When the rearranged defect that began as C on Al's site in Al2Ti (space group Cmmm) (begun on the 2b Al site, with the a axis shorter than b) is calculated with RPBE (remark: not checked against measurements; a host atom left its site as it relaxed), the defect formation energy relative to the lowest-energy C site at the Al-rich limit where a native defect becomes spontaneous is 1.75 eV, the defect formation energy relative to the lowest-energy C site at the Ti-rich limit where a native defect becomes spontaneous is 1.05 eV and the defect formation energy relative to the lowest-energy C site, with chemical potentials halfway between their extremes is 1.40 eV. We ran r2SCAN on interstitial C next to a vacancy of Zr in Al3Zr (space group I4/mmm) (D023 structure) (remark: not checked against measurements) and found that its defect formation energy relative to the lowest-energy C site at the Al-rich limit where a native defect becomes spontaneous is 0.00 eV, its defect formation energy relative to the lowest-energy C site at the Zr-rich limit where a native defect becomes spontaneous is 2.70 eV and its defect formation energy relative to the lowest-energy C site, with chemical potentials halfway between their extremes is 1.30 eV. When a C interstitial defect in Cu$_2$Al$_3$ (space group P$\bar{3}$m1) (one host Cu atom pushed out of its lattice position) is calculated with RPBE (remark: not checked against measurements; a lower pair with a displaced host atom isn't counted), the defect formation energy relative to the lowest-energy C site at the Cu-rich limit where a native defect becomes spontaneous is 0.30 eV, the defect formation energy relative to the lowest-energy C site at the Al-rich limit where a native defect becomes spontaneous is 0.59 eV and the defect formation energy relative to the lowest-energy C site, with chemical potentials halfway between their extremes is 0.43 eV.